| Formula | Symmetry | Theory | Remark | Formation energy [eV/atom] | lab value |
|---|---|---|---|---|---|
| 3R-WS2 | - | PET-MAD-S 1.6+D3(BJ) (machine-learned potential) | - | -1.01 | WS2 (hexagonal, P63/mmc): formation enthalpy -259.4 kJ/mol (298 K) |
| Fe3Co4Ni5 | Pmmm | r²SCAN | doubtful: it includes the strain energy of another functional's geometry | -0.09 | - |
| TiTaSi4 | Amm2 | PET-MAD-S 1.6 (machine-learned potential) | - | -0.45 | - |
| SnCN2H5I3 | Amm2 | DFT-LDA | - | -0.58 | - |
| MgZrO3 | R-3 | MACE-MPA-0 (machine-learned potential) | - | -3.21 | - |
| ordered In0.8Ga0.2P | R3m | GGA-PBE | - | -0.26 | - |
| ordered Ge0.5Si0.5O2 | P21 | GGA-PBEsol | - | -2.28 | - |
| SnGeO4 | I41md | GGA-PBEsol | - | -1.74 | - |
| CuInSTe | I212121 | PBE+D3 | doubtful: it includes the strain energy of another functional's geometry | -0.37 | - |
| In3GaTeSe3 | P3m1 | MACE-MPA-0+D3(BJ) (machine-learned potential) | - | -0.44 | - |
| HfGeTe4 | Cmc21 | GGA-PBE | - | -0.47 | - |
| VPd3Ni2Si3 | Amm2 | SevenNet-l3i5 (machine-learned potential) | - | -0.54 | - |
| Al5PAs3Sb | R3m | LAK | doubtful: it includes the strain energy of another functional's geometry | -0.50 | - |
| Sc2In | P63/mmc | GGA-PBE | - | -0.39 | - |
| In4TeSeS2 | P3m1 | PBE+D3(BJ) | - | -0.46 | - |
| HfGe2Si3N8 | Cm | PET-MAD-S 1.6 (machine-learned potential) | - | -0.74 | - |
| CoNiTe4 | P-3m1 | MACE-MPA-0 (machine-learned potential) | - | -0.25 | - |
| Ag2HgSiTe4 | I-42m | DFT-LDA | - | -0.06 | - |
| ZrScHg6 | P-6m2 | r2SCAN+D3(BJ) | doubtful: it includes the strain energy of another functional's geometry | -0.23 | - |
| Al3As2Sb | Imm2 | PW91 | doubtful: it includes the strain energy of another functional's geometry | -0.40 | - |
| BaCuInH6 | F-43m | PBE+D4 | doubtful: it includes the strain energy of another functional's geometry | -0.02 | - |
| ordered Mg0.5Zn0.5O | C2/m | GGA-PBEsol | - | -2.11 | - |
| MoW2O9 | Cmmm | r²SCAN | - | -2.16 | - |
| NiCrO4 | Cmcm | GGA-PBEsol | - | -1.48 | - |